{"formula": "polar orthorhombic (Pca21) Hf0.5Zr0.5O2", "case": "clamped to the polar phase's (011) plane at 0% biaxial strain, in its own lowest orientation, one quasi-random Hf16Zr16O64 cell", "xc": "r2SCAN", "remark": "not checked against measurements", "energy relative to the polar Pca21 film [meV per formula unit]": 0.0}
{"formula": "Hf0.5Zr0.5O2 with the monoclinic P21/c structure, Ba acceptors on 3.12% of the cation sublattice, O-site vacancies (1.56%) providing charge compensation", "case": "Zr16Hf15BaO63 SQS supercell, one configuration, matched to the polar phase's (001) plane at +3% biaxial strain, own lowest-energy orientation", "xc": "HSE06 on r2SCAN+rVV10 geometries", "remark": "not checked against measurements", "energy relative to the polar Pca21 film [meV per formula unit]": -102.2}
{"formula": "monoclinic (P21/c) HfO2 with Sc on 6.25% of the cation sites and compensating vacancies on 1.56% of the O sites", "case": "clamped to the polar phase's (111) plane at +3% biaxial strain, in its own lowest orientation, one quasi-random Hf30Sc2O63 cell", "xc": "r2SCAN", "remark": "not checked against measurements", "energy relative to the polar Pca21 film [meV per formula unit]": -53.3}
{"formula": "Hf0.5Zr0.5O2 with the monoclinic P21/c structure, Sr acceptors on 3.12% of the cation sublattice, O-site vacancies (1.56%) providing charge compensation", "case": "Zr16Hf15SrO63 SQS supercell, one configuration, matched to the polar phase's (001) plane at -2% biaxial strain, own lowest-energy orientation", "xc": "HSE06 on r2SCAN+rVV10 geometries", "remark": "not checked against measurements", "energy relative to the polar Pca21 film [meV per formula unit]": -37.1}
{"formula": "monoclinic (P21/c) HfO2 with Ti on 12.5% of the cation sites", "case": "clamped to the polar phase's (111) plane at -2% biaxial strain, in its own lowest orientation, one quasi-random Hf28Ti4O64 cell", "xc": "LDA", "remark": "not checked against measurements; the monoclinic phase is strongly distorted", "energy relative to the polar Pca21 film [meV per formula unit]": 6.2}
{"formula": "tetragonal (P42/nmc) ZrO2 with La on 6.25% of the cation sites and compensating vacancies on 1.56% of the O sites", "case": "clamped to the polar phase's (001) plane at 0% biaxial strain, in its own lowest orientation, one quasi-random Zr30La2O63 cell", "xc": "HSE06 on r2SCAN+rVV10 geometries", "remark": "the same calculation in r2SCAN+rVV10 missed its lab check", "energy relative to the polar Pca21 film [meV per formula unit]": 8.9}
{"formula": "polar orthorhombic (Pca21) ZrO2 with Ga on 6.25% of the cation sites and compensating vacancies on 1.56% of the O sites", "case": "clamped to the polar phase's (001) plane at 0% biaxial strain, in its own lowest orientation, one quasi-random Zr30Ga2O63 cell", "xc": "PBEsol", "remark": "not checked against measurements", "energy relative to the polar Pca21 film [meV per formula unit]": 0.0}